DFT results

Compound, Symmetry, Case, Method, Remark, Result, experimental value
alpha-As2Se3, -, "Se-site I (site 2 of 3), substituted fraction x = 1/24", DD-RSH-CAM, doubtful, calculated largest spacing between adjacent energy levels near the Fermi level 1.010 eV, undoped As2Se3 (P21/c): band gap 1.8 eV
KInBr3, P-3, -, DD-r2SCANH, -, calculated largest spacing between adjacent energy levels near the Fermi level 4.761 eV; calculated energy separation between the highest filled and lowest empty states 4.761 eV, -